DFT results

- GaTaO₂ in #187: DFT-r2SCAN magnetic moment 0.00 Bohr magnetons per atom
- InSi3N5 in Imm2: DFT-r2SCAN magnetic moment 0.00 Bohr magnetons per atom